First-principles data

SnNiCuAg (Ama2), substitutional gold impurity at the copper site, 1 in 8; r2SCAN+SOC; DOS within ~0.4 eV of EF 0.418 states/eV per atom
ZrHfS3Te (Pm), 2D sheet, 1 layer; HSE06+D3; calculated smallest valence-to-conduction band gap at the same k-point 0.699 eV